Simulation summary

1. CaAg2Ga (R-3m), (11-20) surface, 11.3 Å film: LDA (remark: doubtful: it includes the strain energy of another functional's geometry) surface energy 1.19 J/m2
2. Ge7Si (P21/m, No. 11), neutral Si antisite on the Ge site (site 5 of 7), supercell of 64 atoms, under germanium-rich conditions: r2SCAN+SOC (remark: doubtful: it includes the strain energy of another functional's geometry) defect formation energy -0.15 eV
3. Mg7Pd2Ag (P3m1): PBEsol bulk modulus 58 GPa
4. Ti-V compound TiV5 (C2/m, No. 12), (110) face, t_film = 3.6 Å: r2SCAN+rVV10 work function 4.08 eV
5. CsNO2 (P3121, No. 152), Rb on the Cs site, site fraction 1/9: r2SCAN calculated widest gap near the Fermi level 2.786 eV, calculated gap between filled and empty levels 2.786 eV
6. Bi2Ca4AsPO12 (Cm, No. 8): r2SCAN (remark: doubtful: two programs disagree under PBEsol) hole mass (harmonic mean over directions) 6.989 m_e
7. AlOCl, neutral O vacancy in a sheet, 24-atom host supercell, chemical potentials taken from the elemental phases: LDA (remark: doubtful: it includes the strain energy of another functional's geometry) defect formation energy 6.94 eV
8. yttrium manganese iron germanide YMnFeGe2 (I-4m2, No. 119), (100) face, t_film = 5.8 Å: MACE-MPA-0 (machine-learned potential) surface energy 1.54 J/m2
9. fluorite-type Sn2Pt, Al on the Pt site, site fraction 1/8: PBEsol (remark: doubtful) substitution energy 1.96 eV
10. Sc-Ni-Al compound ScNiAl (P31m, No. 157), Ga on the Al site, site fraction 1/9: PBEsol density of states within about 0.4 eV of the Fermi level 0.705 states/eV per atom
11. AgNa2AsS4 (I-4, No. 82), (100) face, t_film = 10.5 Å: HSE06 calculated smallest direct gap 2.693 eV
12. CmPd3 (Pm-3m, No. 221), (111) face, t_film = 4.7 Å: r2SCAN (remark: not the ground state; doubtful: it includes the strain energy of another functional's geometry) surface energy 1.32 J/m2
13. Nb5TaAs2P4 (P1, No. 1), neutral As vacancy (site 1 of 2), 48 atoms per supercell: HSE06 calculated gap between filled and empty levels 0.000 eV
14. Mn-Ir compound MnIr8 (I4/mmm, No. 139), Fe on the Ir site (next to 10 Ir and 2 Mn), site fraction 1/24: PBEsol (remark: doubtful) net spin moment of the cell 4.566 μB
15. Zr-Au-Al compound ZrAuAl2, thin (001)-oriented layer, film thickness ~13 Å, plane indexed on the ordered lattice, Sn replacing the outermost Al atoms: r2SCAN work function 4.61 eV
16. Y5Sc4In4 (I4/m): MACE-MPA-0 (machine-learned potential) lowest optical phonon at the zone centre (negative if imaginary) 35.90 cm⁻¹